| formula | case | functional | remark | result |
|---|---|---|---|---|
| heavily doped InSb (F-43m) with 6.25% substitution of In by C ([C] = 9.0×10²⁰ cm⁻³) | periodically repeated neutral impurity, at the pure host's r2SCAN+rVV10 lattice constants, SOC not included | HSE06 on r2SCAN geometries | not checked against measurements; unreliable, as the coarse k-mesh may polarize the carriers falsely; its carriers are neither clearly free nor bound | magnetic moment per dopant 0.50 μB; magnetic moment on C 0.05 μB; magnetic moment on C's neighbors 0.15 μB |
| rutile GeO2 (P42/mnm) with W on 4.17% of the Ge sites (1.5×10²¹ cm⁻³) | periodic array of neutral dopants, at the undoped r2SCAN lattice, site symmetry mmm, no spin-orbit coupling | r2SCAN | not checked against measurements; another form is close in energy, and other methods may prefer it; dopant states pin the Fermi level, so the carrier count is an estimate | magnetic moment per dopant 1.94 μB; magnetic moment on W 1.46 μB; magnetic moment on W's neighbors 0.05 μB |
| tin-doped 2H-WSe2 (P63/mmc) at a doping level of 6.7×10²⁰ atoms/cm³ (4.17% W-site substitution) | bulk layered crystal, charge-neutral dopants in a periodic supercell, lattice of the undoped host from r2SCAN+rVV10, local symmetry -6m2, spin-orbit omitted | LAK on r2SCAN+rVV10 geometries | not checked against measurements; another form is close in energy, and other methods may prefer it | magnetic moment per dopant 2 μB; magnetic moment on Sn 0.01 μB; magnetic moment on Sn's neighbors 0.03 μB |
| AlSb (space group F-43m) doped with S to 1.1×10²¹ cm⁻³ (6.25% substitution of Sb) | periodically repeated neutral impurity, at the pure host's r2SCAN+rVV10 lattice constants, SOC not included | TASK on r2SCAN geometries | not checked against measurements; dopant states pin the Fermi level, so the carrier count is an estimate | magnetic moment per dopant 0.59 μB; magnetic moment on S 0.01 μB; magnetic moment on S's neighbors 0.10 μB |
| Si3Ge:N (P-4m2, [N] = 2.5×10²⁰ cm⁻³, 2.08% of Ge sites) | chemically ordered alloy, neutral supercell dopants, host r2SCAN lattice constants, m site symmetry, SOC neglected | TASK on r2SCAN geometries | not checked against measurements; another form is close in energy, and other methods may prefer it | magnetic moment per dopant 1 μB; magnetic moment on N 0.05 μB; magnetic moment on N's neighbors 0.28 μB |
| germanium-doped 2H-WS2 (P63/mmc) at a doping level of 7.7×10²⁰ atoms/cm³ (2.08% S-site substitution) | layered bulk, q = 0 dopants in a periodic supercell, cell fixed at the host r2SCAN+rVV10 lattice, dopant site 3m, spin-orbit coupling not included | r2SCAN on r2SCAN+rVV10 geometries | not checked against measurements; another form is close in energy, and other methods may prefer it; its carriers are neither clearly free nor bound | magnetic moment per dopant 1.94 μB; magnetic moment on Ge 0.27 μB; magnetic moment on Ge's neighbors 0.73 μB |
| Ce-doped α-Ga2O3 (R-3c) with 6.25% of the Ga sites substituted (2.6×10²¹ cm⁻³) | periodic charge-neutral doping, pristine r2SCAN lattice constants, SOC not included | r2SCAN | not checked against measurements; dopant states pin the Fermi level, so the carrier count is an estimate | magnetic moment per dopant 0.92 μB; magnetic moment on Ce 0.82 μB; magnetic moment on Ce's neighbors -0.03 μB |
| heavily doped SiGe (F-43m) with 3.12% substitution of Ge by Mg ([Mg] = 7.3×10²⁰ cm⁻³) | atomically ordered alloy, neutral dopants on a regular lattice, r2SCAN cell of the dopant-free crystal, SOC off | r2SCAN | not checked against measurements; its carriers are neither clearly free nor bound | magnetic moment per dopant 1.16 μB; magnetic moment on Mg 0.03 μB; magnetic moment on Mg's neighbors 0.22 μB |